First-principles data

| crystal | symmetry | functional | remark | formation energy referenced to the P4mm phases of CsRbMg2P2 and CsRbCd2P2 [meV per atom] |
|---|---|---|---|---|
| orthorhombic CsRbMgCdP2 | Pmm2 | DFT-HSE06 | doubtful: it includes the strain energy of another functional's geometry | -6.374 |